Simulation summary

- non-crystalline SiO2 (OH coverage 4.1 nm⁻²) carrying the adduct of O-H* + Ru(cymene)(chd) → O-Ru(cymene)(chd·H)*, reaction Ru(cymene)(chd·H)* + H2 → Ru(chd·H)(H2)* + cymene (with further changes of bonds), 1.45 nm² slab cell, gas phase at 10 Pa: transition-state theory on r2SCAN+rVV10 (remark: not checked against measurements; one patch of a glass that a learned potential made; other bonds change too; the precursor's own reaction is doubtful; the slab has a lower form; with estimated vibrations) Ea,des of the gaseous product at 250 °C (Arrhenius) 0.79 eV, log₁₀ of the Arrhenius prefactor for desorption of the gaseous reaction product, in s⁻¹, at 250 °C 17.6, base-10 logarithm of the product desorption rate constant in s⁻¹ at 250 °C 10.0
- amorphous MoO3, OH coverage 4.1 nm⁻² (native MoOx model), reaction Ru(EtCp)(dmpd) → RuC14H20* (in which its Ru-C bond parts; Ru(EtCp)(dmpd) = (2,4-dimethylpentadienyl)(ethylcyclopentadienyl)ruthenium), 1.46 nm² slab cell, gas phase at 10 Pa: transition-state theory on rev-vdW-DF2//r2SCAN+rVV10 (remark: this method missed its lab check on sticking probabilities; a spin crossing wasn't calculated; an approximate top, which may be no true saddle; its electronic state is in doubt; one patch of a glass that a learned potential made; the path was followed in a higher electronic state; with estimated vibrations) log10 of the rate constant of the reverse reaction in s⁻¹ at 250 °C 5.1
- Ru(0001) with O adatoms occupying 25% of the hcp hollow sites in a (2×2) array, (cyclopentadienyl)tris(dimethylamido)hafnium adsorbed, 1.01 nm² surface unit cell: rev-vdW-DF2//r2SCAN+rVV10 (remark: not checked against measurements; crowded by its periodic images; the adsorbed molecule has a nearly broken bond) molecular adsorption energy, E(surface + molecule) − E(surface) − E(molecule) -2.00 eV
- hydroxylated wurtzite ZnO(0001), with 5.6 bridging OH per nm², reaction O-H* + Ru(EtCp)2 → O-Ru(EtCp)* + EtCpH (Ru(EtCp)2 = bis(ethylcyclopentadienyl)ruthenium) at a full inhibitor layer of aniline (bound by aniline + OH* → C6H6N* + H2O; 4.9 per nm²), less one molecule per cell,, 1.44 nm² cell: rev-vdW-DF2//r2SCAN+rVV10 (remark: not checked against measurements; from a constrained structure, not a true saddle; the polar slab has an unscreened field) ETS − E(separated reactants) 5.15 eV, activation barrier relative to the adsorbed state 5.74 eV, ΔE‡ shift of the TS level by the inhibitor (inhibited − uninhibited, best site on each) 4.14 eV
- non-crystalline HfO2 with 6.7 surface OH groups per square nanometer, reaction O-H* + LaCp3 → O-La(C5H5)2* + CpH (LaCp3 = tris(cyclopentadienyl)lanthanum) at a full inhibitor layer of aniline (bound by aniline + OH* → C6H6N* + H2O; 4.2 per nm²), 1.19 nm² surface unit cell: r2SCAN+rVV10 (remark: not checked against measurements; a surface atom is drawn up, over an unknown barrier; one patch of a glass that a learned potential made) ΔE_rxn (separated reactants → adsorbed products) 1.22 eV, E(separated products) − E(separated reactants) 1.65 eV
- clean tungsten (110) surface, reaction HfCp2Me2 → Hf(C5H5)2Me* + Me* (HfCp2Me2 = bis(cyclopentadienyl)dimethylhafnium) at a full inhibitor layer of butanethiol (bound by BuSH → C4H9S* + ½ H2; 6.1 per nm²), less one molecule per cell,, 1.48 nm² slab cell, gas phase at 10 Pa: transition-state theory on rev-vdW-DF2//r2SCAN+rVV10 (remark: not checked against measurements; from a constrained structure, not a true saddle; the reference layer relaxed to a lower form; with estimated vibrations) Arrhenius activation energy at 250 °C, relative to the adsorbed state 4.40 eV, log10 k_fwd (k_fwd in s⁻¹, adsorbed reactant) at 250 °C -32.4, decadic logarithm of the reaction probability per incident molecule at 250 °C -46.3
- hexagonal La2O3(0001) surface with a hydroxyl density of 10.0 OH/nm², reaction MoCl5 → MoCl4* + Cl* at a full inhibitor layer of butanethiol (bound by BuSH + OH* → C4H9S* + H2O; 5.8 per nm²), less one molecule per cell,, 1.20 nm² surface unit cell: optB88-vdW//r2SCAN+rVV10 (remark: not checked against measurements; other bonds change too; the inhibitors move aside, over an unknown barrier; the slab has a lower form; the surface has many forms, and lower ones may exist) ΔE_rxn (separated reactants → adsorbed products) -0.44 eV
- clean cobalt (0001) surface, H2O adsorbed on a full inhibitor layer of 3-hexyne (bound by hexyne → C6H9* + ½ H2; 3.4 per nm²), 1.47 nm² surface unit cell: r2SCAN+rVV10 nearest-neighbour distance from the molecule's H to surface C 2.43 Å, net charge of the adsorbed molecule by Bader charge analysis -0.01 e
- clean copper (111) surface, reaction HfCp(NMe2)3 → C11H22HfN3* + H* (by C-H scission; HfCp(NMe2)3 = (cyclopentadienyl)tris(dimethylamido)hafnium) at a full inhibitor layer of butyltrihydroxysilane (bound by Si(nBu)(OH)3 → SiC4H11O3* + ½ H2; 5.4 per nm²), 1.48 nm² surface unit cell: rev-vdW-DF2//r2SCAN+rVV10 (remark: not checked against measurements; a surface atom is drawn up, over an unknown barrier; from a constrained structure, not a true saddle; the reference layer relaxed to a lower form) ETS − E(separated reactants) 3.36 eV, activation barrier relative to the adsorbed state 3.84 eV, ΔE‡ shift of the TS level by the inhibitor (inhibited − uninhibited, best site on each) 3.70 eV
- non-crystalline Ta2O5 with 4.7 surface OH groups per square nanometer, reaction C2H5O* + H2 → EtOH + H* at a full inhibitor layer of ethanol (bound by EtOH + OH* → C2H5O* + H2O; 4.7 per nm²), 1.27 nm² slab cell, gas phase at 10 Pa: transition-state theory on ωB97M-V//r2SCAN+rVV10 (remark: r2SCAN+rVV10 missed its lab check on layers' densities and losses; a higher saddle may lie on the way; an unconfirmed saddle; one patch of a glass that a learned potential made; the loss may only thin the layer; the slab has a lower form; with estimated vibrations) log10 of the net rate per site in s⁻¹ at 150 °C, for this reaction in the absence of competing ones -16.7, log10 of the net rate per site in s⁻¹ at 250 °C, for this reaction in the absence of competing ones -12.1, log10 of the net rate per site in s⁻¹ at 350 °C, for this reaction in the absence of competing ones -9.2, log10 of the net rate per site in s⁻¹ at 450 °C, for this reaction in the absence of competing ones -7.3
- pristine (100) surface of TiN, reaction [C2HN3]H* + RuO4 → [C2HN3]ORuO2(OH)* at a full inhibitor layer of 1,2,4-triazole (bound by triazole → C2H2N3* + ½ H2; 5.6 per nm²), 1.78 nm² slab cell, gas phase at 10 Pa: transition-state theory on r2SCAN+rVV10 (remark: not checked against measurements; with estimated vibrations) log10 of the net rate per site in s⁻¹ at 250 °C, for this reaction in the absence of competing ones -10.1, log10 of the net rate per site in s⁻¹ at 350 °C, for this reaction in the absence of competing ones -8.5
- non-crystalline Al2O3 with 7.2 surface OH groups per square nanometer, bis(acetylacetonato)dioxomolybdenum adsorbed on a full inhibitor layer of acetylacetone (enol) (bound by Hacac + OH* → C5H7O2* + H2O; 3.6 per nm²), less one molecule per cell,, 1.11 nm² surface unit cell: transition-state theory on r2SCAN+rVV10 (remark: not checked against measurements; crowded by its periodic images; one patch of a glass that a learned potential made; the slab has a lower form; with estimated vibrations) Arrhenius desorption activation energy of the intact molecule at 250 °C 0.98 eV, log₁₀ of the Arrhenius prefactor for desorption of the intact molecule, in s⁻¹, at 250 °C 18.6, decadic logarithm of the molecular desorption rate constant in s⁻¹ at 150 °C 6.8, decadic logarithm of the molecular desorption rate constant in s⁻¹ at 250 °C 9.1, decadic logarithm of the molecular desorption rate constant in s⁻¹ at 350 °C 10.6
- W native oxide, modeled as a-WO3 with 4.1 OH/nm², (2,4-dimethylpentadienyl)(ethylcyclopentadienyl)ruthenium adsorbed, 1.46 nm² surface unit cell: transition-state theory on r2SCAN+rVV10 (remark: not checked against measurements; one patch of a glass that a learned potential made) Arrhenius desorption activation energy of the intact molecule at 250 °C 0.97 eV, log₁₀ of the Arrhenius prefactor for desorption of the intact molecule, in s⁻¹, at 250 °C 18.4, decadic logarithm of the molecular desorption rate constant in s⁻¹ at 150 °C 6.8, decadic logarithm of the molecular desorption rate constant in s⁻¹ at 250 °C 9.0, decadic logarithm of the molecular desorption rate constant in s⁻¹ at 350 °C 10.5, decadic logarithm of the molecular desorption rate constant in s⁻¹ at 450 °C 11.6
- (0001) surface of wurtzite CoO bearing 5.7 bridging OH groups per square nanometre, representing cobalt native oxide, tetrakis(dimethylamido)hafnium adsorbed on a full inhibitor layer of 3-hexyne (bound by hexyne + H* → C6H11*; 2.8 per nm²), less one molecule per cell,, 1.40 nm² surface unit cell: r2SCAN+rVV10 (remark: not checked against measurements; it binds more strongly between the inhibitors) molecular adsorption energy, E(surface + molecule) − E(surface) − E(molecule) -0.95 eV
- clean molybdenum (110) surface, reaction Ta(NtBu)(NMe2)3 → Ta(NtBu)(NMe2)2* + NMe2* (Ta(NtBu)(NMe2)3 = (tert-butylimido)tris(dimethylamido)tantalum) at a full inhibitor layer of aniline (bound by aniline → C6H6N* + ½ H2; 2.6 per nm²), less one molecule per cell,, 1.54 nm² slab cell, gas phase at 10 Pa: transition-state theory on r2SCAN+rVV10 (remark: not checked against measurements; from a constrained structure, not a true saddle; its electronic state is in doubt; with estimated vibrations) Arrhenius activation energy at 250 °C, relative to the adsorbed state 0.30 eV, log10 of the attempt frequency for reaction from the adsorbed state in s⁻¹ at 250 °C 9.7, log10 k_fwd (k_fwd in s⁻¹, adsorbed reactant) at 250 °C 6.8, log₁₀ of the forward reaction rate per surface site (s⁻¹) at 250 °C, back reaction ignored 1.2
- bare cubic TaN(100), distorted, pentakis(dimethylamido)tantalum adsorbed on a full inhibitor layer of aniline (bound by aniline → C6H6N* + ½ H2; 3.9 per nm²), less one molecule per cell,, 1.54 nm² surface unit cell: transition-state theory on optB88-vdW//r2SCAN+rVV10 (remark: not checked against measurements; its electronic state is in doubt; the ideal slab's distortion is peculiar to this cell; with estimated vibrations) Arrhenius desorption activation energy of the intact molecule at 250 °C 1.18 eV, decadic logarithm of the molecular desorption rate constant in s⁻¹ at 150 °C 5.6, decadic logarithm of the molecular desorption rate constant in s⁻¹ at 250 °C 8.3, decadic logarithm of the molecular desorption rate constant in s⁻¹ at 350 °C 10.1